Computed values

crystal  symmetry  case  functional  result
Ba2TcH7  Cm  +4.5% shear strain between [001] and [010]  DFT-PBEsol  energy relative to the unstrained structure 0.668 meV atom⁻¹; stress in shear 0.348 GPa
LaY₃Pd₄O₁₀  Pm, no. 6  (001) in-plane biaxial strain of -1.2%  PET-MAD-S 1.6 (machine-learned potential)  energy relative to the unstrained structure 2.704 meV atom⁻¹; mean in-plane normal stress in the tension-positive convention -2.902 GPa
C  Fd-3m  +1.12% shear strain between [001] and [110]  DFT-PBEsol  energy relative to the unstrained structure 1.261 meV atom⁻¹; stress in shear 6.409 GPa
LiNi₂P₂  I4/mmm, no. 139  (001) in-plane biaxial strain of +4.5%  PET-OMat-S (machine-learned potential)  energy relative to the unstrained structure 30.79 meV atom⁻¹; mean in-plane normal stress in the tension-positive convention 7.972 GPa
MgZn2O3  I-4m2  -2.25% biaxial strain in the (110) plane, other dimensions held  DFT-PBEsol  energy relative to the unstrained structure 11.71 meV atom⁻¹; mean in-plane normal stress in the tension-positive convention -7.040 GPa
CsInBr₂  R-3m, no. 166  (0001) in-plane biaxial strain of +1.5%  mBEEF  energy relative to the unstrained structure 0.892 meV atom⁻¹; mean in-plane normal stress in the tension-positive convention 0.253 GPa
CuNbO₃  C2/m, no. 12  (001) in-plane biaxial strain of -2%  DFT-PBEsol  energy relative to the unstrained structure 2.890 meV atom⁻¹; mean in-plane normal stress in the tension-positive convention -1.768 GPa
HfSnS4  P-3m1  +1.5% biaxial strain in the (0001) plane  PET-OMAD-S+D3(BJ) (machine-learned potential)  energy relative to the unstrained structure 4.514 meV atom⁻¹; mean in-plane normal stress in the tension-positive convention 2.301 GPa
CuPt-ordered InGaP₂  -  (10-10) in-plane biaxial strain of +1%  DFT-r2SCAN  energy relative to the unstrained structure 2.123 meV atom⁻¹; mean in-plane normal stress in the tension-positive convention 1.536 GPa
In₃Al₂AsSb₄  R3m, no. 160  -1.5% biaxial strain parallel to (0001), zero out-of-plane strain  r2SCAN+D4  energy relative to the unstrained structure 5.671 meV atom⁻¹; mean in-plane normal stress in the tension-positive convention -2.019 GPa
Pb2SnSTe2  P3m1  +0.8% biaxial strain in the (0001) plane  vdW-DF3-opt2  energy relative to the unstrained structure 0.751 meV atom⁻¹; mean in-plane normal stress in the tension-positive convention 0.515 GPa
β-Ga2O3  C2/m  -0.8% uniaxial strain along [100]  GFN1-xTB (tight binding)  energy relative to the unstrained structure 0.208 meV atom⁻¹; σ (uniaxial, tension positive) -0.820 GPa
HgZn₂SeTe₂  Imm2, no. 44  +0.5% uniaxial strain parallel to [010]  PET-MAD-S 1.6+D3(BJ) (machine-learned potential)  energy relative to the unstrained structure 0.123 meV atom⁻¹; σ (uniaxial, tension positive) 0.285 GPa
Mg2CdZn2Se5  R3m  +1% biaxial strain in the (0001) plane  DFT-PBEsol  energy relative to the unstrained structure 1.480 meV atom⁻¹; mean in-plane normal stress in the tension-positive convention 0.942 GPa
ZrGeO₄  Cmmm, no. 65  (001) in-plane biaxial strain of +1.5%  rigid-ion Morse (force field)  energy relative to the unstrained structure 7.837 meV atom⁻¹; mean in-plane normal stress in the tension-positive convention 7.413 GPa
Mg₂HgZn₂Se₅  R3m, no. 160  +3% uniaxial strain parallel to [11-20]  r2SCAN+SOC  energy relative to the unstrained structure 3.774 meV atom⁻¹; σ (uniaxial, tension positive) 1.571 GPa
VRu₂  Immm, no. 71  +1.6% biaxial strain parallel to (100), zero out-of-plane strain  MACE-MPA-0 (machine-learned potential)  energy relative to the unstrained structure 13.05 meV atom⁻¹; mean in-plane normal stress in the tension-positive convention 8.912 GPa
LiNbO3-type MgTiO₃  -  +1% uniaxial strain parallel to [11-20]  DFT-r2SCAN  energy relative to the unstrained structure 0.820 meV atom⁻¹; σ (uniaxial, tension positive) 2.598 GPa
BiAsO4  I41/a  -1% biaxial strain in the (110) plane  DFT-r2SCAN  energy relative to the unstrained structure 1.535 meV atom⁻¹; mean in-plane normal stress in the tension-positive convention -1.964 GPa
Pb4SSe2Te  P2/m  +1.6% biaxial strain in the (001) plane  GFN1-xTB (tight binding)  energy relative to the unstrained structure 3.340 meV atom⁻¹; mean in-plane normal stress in the tension-positive convention 1.282 GPa
fluorite-type AuAl₂  -  (111) in-plane biaxial strain of -1.5%  EAM (force field)  energy relative to the unstrained structure -6.650 meV atom⁻¹; mean in-plane normal stress in the tension-positive convention 2.470 GPa
anti-ThCr2Si2-type La₂BiO₂  -  (001) in-plane biaxial strain of -1.6%  SevenNet-l3i5 (machine-learned potential)  energy relative to the unstrained structure 4.028 meV atom⁻¹; mean in-plane normal stress in the tension-positive convention -1.687 GPa
Sr2GeO4  Ama2  -1% biaxial strain in the (010) plane  DFT-PBEsol  energy relative to the unstrained structure 0.952 meV atom⁻¹; mean in-plane normal stress in the tension-positive convention -1.000 GPa
Hg₂Zn₃S₂Te₃  R3m, no. 160  +3% [1-100]/[11-20] shear strain  PET-OMAD-S (machine-learned potential)  energy relative to the unstrained structure 1.517 meV atom⁻¹; stress in shear 0.600 GPa